## elementary step CH2CHCC* → CHCHCC* + H* at the Al/Co-terminated (110) surface of CoAl
optB88-vdW//rev-vdW-DF2 results
remark: not checked against measurements
surface reaction energy ΔE, each adsorbate in its own cell: -0.41 eV

## 4H-polytype SiC, (000-1) surface with bilayer steps, remaining dangling bonds terminated by H, reaction SiH3* + H* → SiH2* + H2(g) (elimination from an adsorbed fragment; the group's H leaves with the other site's H, and its Si atom bonds to that site) at an atom of a step's edge and a top atom bonded to it (Si-SiH3 and C-H), 2.62 nm² slab cell
ωB97M-V//r²SCAN+rVV10 results
remark: not checked against measurements
reaction energy ΔE_r to the isolated products: 2.18 eV
reaction energy with products still adsorbed: 2.11 eV
desorption energy E_des (gaseous product): 0.07 eV

## Si2N2O (amorphous, surface groups per nm²: 1.7 NH2, 3.4 OH, 3.4 NH), etch step (*NH)2(*O)Si(OH) + HF(g) → (*NH)(*O)SiF(OH) + *NH2 (HF breaking the Si-N back bond, with a neighbouring group of the surface as the proton's relay), reacting Si: initial d(Si-O) = 1.62, 1.66 Å, d(Si-N) = 1.70, 1.73 Å, 1.70 Å bond broken, 1.18 nm² supercell
r²SCAN+rVV10 results
remark: not checked against measurements; its edge-sharing tetrahedra may be unusually reactive; one patch of a glass that a learned potential made; one site of one small amorphous model; the surface is metastable, as it has a lower form
energy of reaction (infinitely separated reactants to product): 0.48 eV

## non-crystalline SiOCN with 11 atom % H (represented by Si40O40N18C10H14), reaction Si-C + NH3 → Si-NH2 + H-C of one molecule with one Si-C bond, at a single typical bond 1.86 Å long, where the attacked Si has 2 Si–O, 1 Si–N and 1 Si–C bonds and the leaving C has 2 C–H and 2 C–Si bonds, the reacting one at 109°, 110° and 112° to the others
PBE0-D3(BJ) on r²SCAN+rVV10 geometries results
remark: the same calculation in r2SCAN+rVV10 missed its lab check on reaction energies; the glass is a bond-switching model
energy change on reaction, starting from the free gas and the gas-free glass (negative when favoured): 0.47 eV